Calculated properties

crystal; symmetry; case; method; result
Sc₃Pt₂; P3̄m1; (101̄0) surface plane, slab thickness = 3.9 Å; SevenNet-l3i5 (machine-learned potential); surface energy σ 1.31 J/m^2
WC-type NbN; -; -; AM05; electronic DOS in a window of about ±0.4 eV centered on the Fermi energy 0.158 states/eV per atom